Calculated properties

With rVV10, we obtain for an atomically thin sheet of Sb2STe2 in R-3m, #166 (1 ML) an energy of formation of -0.1 eV/atom. Calculations on Fe4Cu2Al3Ga3 in I4/mmm, #139 with BEEF-vdW (remark: doubtful: it includes the strain energy of another functional's geometry) yield an energy of formation of -0.2 eV/atom. With PBEsol, we obtain for Au2Ag3In2 in C2/m, #12 an energy of formation of -0.1 eV/atom. Calculations on LiGaMn2O6 in R3 with LAK (remark: doubtful: it includes the strain energy of another functional's geometry) yield an energy of formation of -2.1 eV/atom. With rMS-RPBEl, we obtain for Cs2PbSbH in P2_1/m, #11 (remark: doubtful: it includes the strain energy of another functional's geometry) an energy of formation of -0.3 eV/atom. With optB88-vdW, we obtain for SrPO3F in P2_1/c, #14 (remark: doubtful: it includes the strain energy of another functional's geometry) an energy of formation of -3.0 eV/atom. Calculations on La2AgAs in Cmcm, #63 with PBEsol yield an energy of formation of -0.8 eV/atom. Calculations on CsAgS3 in C2/c, #15 with LDA (remark: doubtful: it includes the strain energy of another functional's geometry) yield an energy of formation of -0.5 eV/atom. Calculations on NbVMo2Pt8 in Fmmm with LDA (remark: doubtful: it includes the strain energy of another functional's geometry) yield an energy of formation of -0.5 eV/atom. With PBEsol, we obtain for BaAuGa2 in Cmcm, #63 an energy of formation of -0.6 eV/atom. Calculations on Ti6TaIn5 in Cmmm, #65 with PBEsol yield an energy of formation of -0.2 eV/atom. With r2SCAN, we obtain for La3GaO in P4/mmm, #123 an energy of formation of -1.4 eV/atom.